Calculated properties

a bilayer of α-In2Se3-type Al2Te3 (fourfold side up) on α-In2Se3-type Al2Te3 (fourfold side down) midway between AbBcA BcAaB and AbBcA CaBbC stacking, sites lettered from the bottom, anions in capitals
functional: HSE06-D3(BJ) on r2SCAN+rVV10 geometries
remark: not checked against measurements; sensitive to the layer spacing, which this method didn't relax
E_rel (reference: AbBcA BcAaB stacking): 42.56 meV per unit cell